Computed values

Al2GaInBP5 [Cm, #8] by TASK -> orientationally averaged effective hole mass (harmonic average) 0.401 mₑ
Ag6Au2P [Immm, #71] by DFT (PBEsol) -> compression modulus 130 GPa
Zn2MgCl6 [C2/m, #12] by r2SCAN meta-GGA -> electron effective mass 0.47 mₑ
UTcC2 [Pnma], +1.5% shear strain between [001] and [100] by r2SCAN meta-GGA -> DOS near E_F (about ±0.4 eV) 1.198 states/eV per atom, strain energy 0.927 meV atom⁻¹, stress in shear 1.705 GPa
Na5H4F [R-3m, #166] by mBJ -> electron effective mass 0.66 mₑ
PbZrP2O8 [C2/m] by r2SCAN meta-GGA (remark: doubtful) -> orientationally averaged effective hole mass (harmonic average) 1.430 mₑ
C11H12FIN4O3 [P1, #1], at 0.5 gigapascals by rVV10 -> orientationally averaged effective hole mass (harmonic average) 2.171 mₑ
strontium plumbate [R-3c, #167] by HISS (remark: doubtful) -> orientationally averaged effective hole mass (harmonic average) 0.656 mₑ
Hf3RhFe2Al3 [P-62m] by optB86b-vdW -> DOS near E_F (about ±0.2 eV) 0.785 states/eV per atom
Ag3I2ClBr6 [C2/m, #12] by SOGGA -> ΔH_f -0.3 eV/atom
silver dimolybdate [P-1, #2], (100) biaxial strain, ε = +1% by DFT (PBEsol) (remark: doubtful) -> orientationally averaged effective hole mass (harmonic average) 1.890 mₑ
CdBaNaSb [F-43m, #216] by HSE06 hybrid DFT -> Poisson's ratio ν_H in the Hill approximation 0.321, polycrystalline longitudinal sound velocity 2.792 km s⁻¹, transverse acoustic velocity v_T in polycrystalline form 1.433 km s⁻¹, Debye temperature Θ_D from the average sound velocity 148.8 K